DFT results

AlLa (space group Pm3̄m, no. 221)
functional: HISS
volume: 27.6 Å³/atom

TiSn2S5Se (space group P3m1)
functional: MACE-MPA-0+D3(BJ) (machine-learned potential)
volume: 21.7 Å³/atom

BaTiP₂O₈ (space group P3̄m1, no. 164)
functional: PBEsol
volume: 13.9 Å³/atom

Fr₂Au₆Se₃S (space group Cm, no. 8)
functional: r²SCAN
volume: 32.0 Å³/atom